r²SCAN run on AlN (space group F-43m), neutral N monovacancy, 54-atom cell, Al-rich (remark: doubtful: it includes the strain energy of another functional's geometry) finished: defect formation energy = 3.35 eV
PBEsol run on GaAl2As3 (space group P3m1), neutral As monovacancy (next to 1 Al and 3 Ga), 24-atom cell, from the pure elements finished: defect formation energy = 3.05 eV
optB88-vdW run on RuO2 (space group P4_2/mnm), neutral H interstitial defect, 24-atom cell, Ru-rich (remark: doubtful: it includes the strain energy of another functional's geometry) finished: defect formation energy = 0.15 eV
SevenNet-0 (machine-learned potential) run on Cu3Pt (space group Pm-3m), neutral O interstitial, 32-atom cell, Cu-rich finished: defect formation energy = -0.07 eV
PBEsol run on 211 MAX phase V2AlC, neutral vanadium monovacancy, 32-atom cell, from the pure elements finished: defect formation energy = 4.00 eV
PBE+D3(BJ) run on BiSbSeTe2 (space group R3m), neutral Te monovacancy (next to 3 Bi), 35-atom cell, from the pure elements finished: defect formation energy = 1.58 eV
PBEsol run on C (space group Fd-3m), neutral Li interstitial, 32-atom cell, from the pure elements (remark: doubtful: it includes the strain energy of another functional's geometry) finished: defect formation energy = 8.64 eV
PBE+D3(BJ) run on InGa2Sb3 (space group P3m1), neutral Ga-on-In antisite defect, 24-atom cell, from the pure elements (remark: doubtful: it includes the strain energy of another functional's geometry) finished: defect formation energy = -0.09 eV